revPBE+D3 run on ordered Mg0.5Hg0.5I2 in P21/m finished: atomic volume = 40 Å3/atom
MACE-MPA-0 (machine-learned potential) run on CdHfO3 in R3c finished: atomic volume = 13 Å3/atom